TiMoN2 in I41/amd by DFT-HSE06 -> computed band-gap energy 0.0 eV